1. tetragonal CaFeNa2O4 (I-4): r2SCAN+U theoretical band gap 1.90 eV
2. triclinic C14H14N4 (P-1): DFT-HSE06 theoretical band gap 4.31 eV
3. monoclinic AlMg2Si (P21/m): DFT-HSE06 theoretical band gap 0.00 eV
4. rhombohedral AlCo4GeMn2 (R-3m): DFT-r2SCAN theoretical band gap 0.00 eV
5. orthorhombic MgNiO9P2Sn (Pnma): DFT-HSE06 theoretical band gap 4.62 eV
6. trigonal BaCaFe4O8 (P-31m): GW (G0W0 from r2SCAN) theoretical band gap 4.19 eV
7. monoclinic As2Ge5Te8 (C2/m): DFT-HSE06 theoretical band gap 0.00 eV
8. monoclinic La3NSe3 (P21/c): DFT-HSE06 theoretical band gap 2.06 eV
9. tetragonal CsKPo4 (P4/mmm): DFT-HSE06 theoretical band gap 0.00 eV
10. orthorhombic Ca3GeNi3 (Cmcm): DFT-r2SCAN theoretical band gap 0.00 eV
11. orthorhombic Ca7N6Ti (Ibam): DFT-HSE06 theoretical band gap 2.19 eV
12. monoclinic Br6K3Rb2Tl (C2/m): DFT-HSE06 theoretical band gap 4.77 eV
13. trigonal I6InScSn (P312): DFT-HSE06 theoretical band gap 2.37 eV
14. monoclinic BaGeO4Sr (P21/m): DFT-HSE06 theoretical band gap 5.49 eV
15. monoclinic BaF7MgTi (P21/c): DFT-HSE06 theoretical band gap 3.41 eV
16. monoclinic Rb2Se4SmY (P2/m): DFT-HSE06 (remark: 4f levels left out) theoretical band gap 2.70 eV
17. triclinic BaC2CoO6 (P-1): DFT-HSE06 theoretical band gap 4.78 eV
18. monoclinic As5BiY6 (C2/m): r2SCAN+rVV10 theoretical band gap 0.00 eV
19. orthorhombic Ir2ScSi4 (Pnma): DFT-r2SCAN theoretical band gap 0.00 eV
20. trigonal AgAsO6Pt (P-31c): DFT-HSE06 theoretical band gap 0.59 eV
21. BaSbSe2F (P-1): GW (G0W0 from r2SCAN) theoretical band gap 2.35 eV
22. AgPt2Se3 (P-3m1): DFT-HSE06 theoretical band gap 0.61 eV
23. orthorhombic CsK5O9Ru2 (Pnma): DFT-HSE06 theoretical band gap 2.06 eV
24. tetragonal CrPdRh6 (P4/mmm): DFT-HSE06 theoretical band gap 0.00 eV